DFT results

formula, case, functional, remark, result
"NH2/NH-terminated amorphous Si3N4 (4.3 NH2/nm², 4.3 NH/nm²)", "reaction [C6H5S]* + HfCl4 → Cl* + [C6H5S]HfCl3 at a full inhibitor layer of benzenethiol (bound by PhSH + NH2* → C6H5S* + NH3; 3.4 per nm²), at a gas pressure of 10 Pa, in a 1.16 nm² simulation cell", transition-state theory on ωB97M-V//r2SCAN+rVV10, not checked against measurements; its edge-sharing tetrahedra may be unusually reactive; one patch of a glass that a learned potential made; the slab has a lower form; with estimated vibrations, "lg(k/s⁻¹) for the reaction starting from the adsorbed state, 250 °C -9.4"
a-MoO3 surface (4.1 OH nm⁻²) representing the native oxide of molybdenum, "reaction [C4H9S]* + MoO2Cl2 → Cl* + [C4H9S]MoO2Cl at a full inhibitor layer of butanethiol (bound by BuSH + OH* → C4H9S* + H2O; 4.1 per nm²), less one molecule per cell,, at a gas pressure of 10 Pa, in a 1.46 nm² simulation cell", transition-state theory on optB88-vdW//r2SCAN+rVV10, "not checked against measurements; from a constrained structure, not a true saddle; one patch of a glass that a learned potential made; with estimated vibrations", "lg(k/s⁻¹) for the reaction starting from the adsorbed state, 400 °C 3.9"
amorphous SiO2 surface bearing 4.1 OH groups per nm², "reaction O-H* + Mo(C6H6)2 → O-Mo(C6H6)(C6H6·H)* at a full inhibitor layer of acetic acid (bound by AcOH + OH* → C2H3O2* + H2O; 3.4 per nm²), less one molecule per cell,, at a gas pressure of 10 Pa, in a 1.45 nm² simulation cell", transition-state theory on optB88-vdW//r2SCAN+rVV10, not checked against measurements; an unconfirmed saddle; one patch of a glass that a learned potential made; the slab has a lower form; with estimated vibrations, "lg(k/s⁻¹) for the reaction starting from the adsorbed state, 250 °C -2.2"
amorphous Al2O3 surface bearing 7.2 OH groups per nm², "reaction WF6 → WF5* + F* at a full inhibitor layer of acetic acid (bound by AcOH + OH* → C2H3O2* + H2O; 5.4 per nm²), less one molecule per cell,, at a gas pressure of 10 Pa, in a 1.11 nm² simulation cell", transition-state theory on rev-vdW-DF2//r2SCAN+rVV10, "not checked against measurements; a higher saddle may lie on the way; a surface atom is drawn up, over an unknown barrier; from a constrained structure, not a true saddle; one patch of a glass that a learned potential made; the reference layer relaxed to a lower form; the slab has a lower form; the top may be a constrained point on the way into the layer; with estimated vibrations", "lg(k/s⁻¹) for the reaction starting from the adsorbed state, 400 °C -8.5"